Calculated properties

| Crystal | Space group | Case | Theory | Result |
|---|---|---|---|---|
| Hf2Te11 | #12 | scheme: MBD-FI, parts: layers | HSE06+MBD-FI (on r²SCAN+D4's structures) | E_exf (HSE06+MBD-FI) 13.7 meV/Å² |
| TlCd2O5B | #55 | - | DFT-r2SCAN | electron Fröhlich coupling constant α 1.25; Fröhlich polaron binding energy for electrons 65.0 meV; large-polaron mass m_pol (electrons) 0.352 m0; ε∞ (polaron model input) 4.64; zero-frequency permittivity ε(0) used in polaron modelling 13.0; mode-averaged longitudinal polar-optical phonon energy 51 meV |
| BeMg15O16 | #160 | - | r²SCAN0 | formation energy from the elements -3.0 eV per atom |
| SnTiF6 | #148 | - | DFT-r2SCAN | formation energy from the elements -3.2 eV per atom |
| Sr8O9 | #15 | - | DFT-HSE06 | calculated electronic band gap 4.9 eV |
| Ba2(SO4)2·H2O | #144 | - | DFT-r2SCAN | V/N 14 Å³ per atom |
| YSr2N2 | #166 | - | r²SCAN+rVV10 | mean specific surface energy of the Wulff polyhedron 0.66 J/m²; Wulff shape flatness 1.32; elongation of the equilibrium crystal habit 1; formation energy of a 5 nm nanoparticle -1.062 eV per atom |
| Hg3Ge23 | #223 | - | DFT-r2SCAN | formation energy from the elements 0.0 eV per atom |